Crystal	Space group	System	Theory	Result
Ag₄HgSi₂S₇	Cc, monoclinic	-	DD-RSH-CAM with spin-orbit coupling	calculated excess of the least direct gap over the band gap by DD-RSH-CAM 0.33 eV
CaPt₃Ag₂	P6/mmm, hexagonal	-	r2SCAN	energy of formation -0.42 eV per atom
SnGeS₂	Pmc2₁, orthorhombic	(0 1 0) surface	r2SCAN	surface energy 0.21 J/m²
TiNiSi-type LaPtSn	-	-	r2SCAN	mean energy of a set of vacancies 1.55 eV
CdAlSbTe	Pmn2₁, orthorhombic	(1 0 0) surface, slab: large	the study of adsorption in HSE06 (starting from r2SCAN+rVV10's structures)	adsorption energy of H by HSE06 0.41 eV
Mn₂FeGe₃	Cmmm, orthorhombic	Cl at an interstitial site (Clᵢ)	r2SCAN	binding energy of one added Cl atom -1.60 eV; volume that one added Cl atom takes up 15.2 Å³; change of the cell's net moment with one Cl atom added 2.88 μB
Ga₂Te₅	I4/m, tetragonal	-	the study of doping limits (r2SCAN+rVV10, against HSE06's band edges)	n-type doping limit below the conduction-band bottom 0.29 eV; p-type doping limit above the valence-band top 0.11 eV; lower doping limit 0.11 eV
KCo4Sb12	Im-3	-	r2SCAN+rVV10	calculated band gap 0.00 eV